Simulation summary

Q: What does WC give for a (100)-oriented surface of N-melilite La2Si3N4O3 (t_film = 3.9 Å)?
A: The theoretical smallest direct gap is 2.701 eV.

Q: What does HSE06 give for a nanosheet of Ga3Te2Se?
A: The theoretical widest gap near the Fermi level is 2.325 eV and the theoretical gap between filled and empty levels is 2.325 eV.

Task: estimate the SevenNet-l3i5 (machine-learned potential) result for a neutral O vacancy (next to 1 Ga and 3 Zn) in GaZnAlO4 [R3m] (28-atom cell, from the pure elements).
Answer: defect formation energy 3.52 eV

Q: What does LDA give for the (100) surface of tetragonal YOCl [P4/nmm] (3.9 Å film)?
A: The ionization energy is 7.37 eV.

Q: What does rev-vdW-DF2 give for a nanosheet of Hf2TiS6 [C2/m] (2-layer-thick film)?
A: The electron affinity is 5.80 eV.

Q: What does PBE+D3(BJ) give for ZrSn3Se8 [P-3m1]?
A: The volume is 25.2 Å³/atom.

Task: estimate the r2SCAN result for YLuO3 [C2/m].
Answer: mean electron mass 0.82 m_e

Task: estimate the SevenNet-0 (machine-learned potential) result for BaSr2Ti3O9 [P-3m1].
Answer: volume 12.6 Å³/atom